Sc2TaN3 (Pnma) / r2SCAN / magnetic moment per atom 0.0 μB per atom
W2N3 (No. 166) / r2SCAN / magnetic moment per atom 0.0 μB per atom
NaSiB3 (No. 166) / r2SCAN / magnetic moment per atom 0.0 μB per atom
Rh5AgSn2 (No. 12) / r2SCAN / magnetic moment per atom 0.0 μB per atom
alpha-BaAl2Ge2 / r2SCAN / magnetic moment per atom 0.0 μB per atom
PbTcO3 (No. 15) / r2SCAN / magnetic moment per atom 0.0 μB per atom
SrBe11Se12 (P-31m) / HSE06 / magnetic moment per atom 0.0 μB per atom
MnFe3BAs2 (No. 84) / r2SCAN / magnetic moment per atom 1.4 μB per atom
NbTeI3 (No. 13) / r²SCAN+rVV10 / magnetic moment per atom 0.0 μB per atom
Be3WN4 (No. 121) / r²SCAN+rVV10 / magnetic moment per atom 0.0 μB per atom
Ta6W5SnSb (P4mm) / PBEsol / magnetic moment per atom 0.0 μB per atom
LiCuAl2S4 (No. 82) / r²SCANh / magnetic moment per atom 0.0 μB per atom
higher manganese silicide Mn4Si7 / r2SCAN / magnetic moment per atom 0.0 μB per atom
CsNb4O10 (No. 12) / r2SCAN / magnetic moment per atom 0.0 μB per atom
Cs2Th2As3 (No. 164) / rev-vdW-DF2 / magnetic moment per atom 0.0 μB per atom
Ta4CN3 (No. 187) / r2SCAN / magnetic moment per atom 0.0 μB per atom
Ru2B3 (No. 194) / r2SCAN / magnetic moment per atom 0.0 μB per atom
Zr30CoIn4CBi18 (No. 157) / r2SCAN / magnetic moment per atom 0.0 μB per atom
Th3W4N12 (No. 146) / r2SCAN / magnetic moment per atom 0.0 μB per atom
FeCo4As4 (No. 87) / r2SCAN / magnetic moment per atom 0.9 μB per atom
GdAg2RhC16N12 (No. 6) / r²SCAN+rVV10 (remark: the magnetic order is undecided) / magnetic moment per atom 0.2 μB per atom
SrCaNi2B2N2 (P4/nmm) / r²SCAN+rVV10 / magnetic moment per atom 0.0 μB per atom
Cd2Au2O7 (No. 227) / r2SCAN / magnetic moment per atom 0.0 μB per atom
HfTi12 (No. 176) / r2SCAN / magnetic moment per atom 0.0 μB per atom